First-principles data

We ran DFT-PBEsol on ScB6As7 [R3] and found that its V/N is 15.2 Å³/atom.

When Hf2Ir2Co2InGa [P-4m2] (+2% biaxial strain in the (001) plane) is calculated with DFT (LDA), the D(E) averaged from about 0.2 eV below to about 0.2 eV above EF is 0.614 states/eV per atom.